Rb₈Na₁₆TaSb₇Se₃₂ in I4̄2m, (101)-oriented surface by r²SCAN (remark: may be polar) → surface energy 0.36 J/m²
CrHf₁₅O₃₂ in P1, (101)-oriented surface by r²SCAN (remark: may be polar) → surface energy 1.51 J/m²
La₂SnO₅ in Pnma, (010)-oriented surface by r²SCAN → surface energy 0.96 J/m²
PrNi₄B in P6/mmm, (202̄1)-oriented surface, spin polarisation off by RPBE → surface energy 1.56 J/m²
KAlO₂ in Fd3̄m, (100)-oriented surface by r²SCAN (remark: perhaps lowered by a distortion) → surface energy 1.11 J/m²
KCuSe₄ in P2₁2₁2₁, (012)-oriented surface by r2SCAN+rVV10 → surface energy 0.35 J/m²
Pb18PdTiO22 in I4, (001) surface by r2SCAN+rVV10 → surface energy 0.25 J/m²
Hf₃TaN₄ in Pm3̄m, (310)-oriented surface by r²SCAN → surface energy 2.00 J/m²
Tl₈Ti₈W₇O₃₄(SO₆)F₈ in C2, (112̄)-oriented surface by r²SCAN (remark: perhaps lowered by a distortion) → surface energy 0.54 J/m²
PmAg₄Cd in F4̄3m, (331)-oriented surface by r²SCAN → surface energy 1.10 J/m²
Y₂Pd₄Zn₃ in Cmce, (110)-oriented surface by r²SCAN → surface energy 1.36 J/m²
AgCd2InS4 in Pmn21, (120) surface by r²SCAN → surface energy 0.39 J/m²